DFT results

AgHg2BSe4 (Pmn21), elements: metals by r2SCAN+rVV10 → formation energy E_f of the most favorable swap defect between two different elements 0.13 eV
Y₂AuAl₆Ge₄ (R3̄m) by r²SCAN → formation energy E_f of the most favorable swap defect between two different elements 1.41 eV
InSbSe (Pnma), elements: metals by r2SCAN+rVV10 → formation energy E_f of the most favorable swap defect between two different elements 2.37 eV
MoAlGe (P3₂12) by r²SCAN → formation energy E_f of the most favorable swap defect between two different elements 0.28 eV
Mn3Pd5 (Cmmm) by r²SCAN → formation energy E_f of the most favorable swap defect between two different elements 0.32 eV
SrYCuS3 (Cmcm) by HSE06 → formation energy E_f of the most favorable swap defect between two different elements 1.52 eV
Cu2GaBSe4 (I-4) by r2SCAN+rVV10 → formation energy E_f of the most favorable swap defect between two different elements 0.39 eV
B2 iron rhodium (Pm3̄m) by r²SCAN → formation energy E_f of the most favorable swap defect between two different elements 0.82 eV
Zr₂Ir (I4/mcm), elements: metals by LDA → formation energy E_f of the most favorable swap defect between two different elements 2.45 eV
Th3OsTe2 (C2/m) by r2SCAN+rVV10 → formation energy E_f of the most favorable swap defect between two different elements 1.17 eV
Fe₅GaAl₄ (P4/mmm) by r²SCAN → formation energy E_f of the most favorable swap defect between two different elements -0.09 eV
Ba₄Bi₃ (I4̄3d) by r2SCAN+rVV10 → formation energy E_f of the most favorable swap defect between two different elements 1.17 eV
PdAlSn (F-43m) by r²SCAN → formation energy E_f of the most favorable swap defect between two different elements 0.20 eV
Tl2HgSnTe4 (I-42m) by r2SCAN+rVV10 → formation energy E_f of the most favorable swap defect between two different elements 0.34 eV
Fe3Co3Ge2 (Pmmm) by r²SCAN → formation energy E_f of the most favorable swap defect between two different elements -0.20 eV
FePd₈ (I4/mmm) by r²SCAN → formation energy E_f of the most favorable swap defect between two different elements 0.35 eV
Mg2Sn2Sb3P (C2) by r2SCAN+rVV10 → formation energy E_f of the most favorable swap defect between two different elements 0.64 eV
MnP-type iron arsenide by r²SCAN → formation energy E_f of the most favorable swap defect between two different elements 5.02 eV
Cu₂ZnSnTeSe₃ (Cm), elements: metals by r²SCAN → formation energy E_f of the most favorable swap defect between two different elements 0.12 eV
Zn₂SnGeP₄ (I4̄) by r²SCAN → formation energy E_f of the most favorable swap defect between two different elements 0.05 eV
Ag₂MgSiTe₄ (I4̄), elements: metals by r2SCAN+rVV10 → formation energy E_f of the most favorable swap defect between two different elements 0.21 eV
Y₂Ni₂Al (Immm), elements: metals by r²SCAN → formation energy E_f of the most favorable swap defect between two different elements 1.06 eV
Mn₆Fe₇ (R3m), elements: metals by r²SCAN → formation energy E_f of the most favorable swap defect between two different elements -0.55 eV
Nb₃Mo₁₃ (Pm3̄m) by r²SCAN → formation energy E_f of the most favorable swap defect between two different elements 0.01 eV